Computed values

Within r2SCAN, AuBaIn₃ [I4mm, No. 107] is found to have an Au–In nearest-neighbor distance of 2.74 Å and a Ba–In nearest-neighbor distance of 3.64 Å.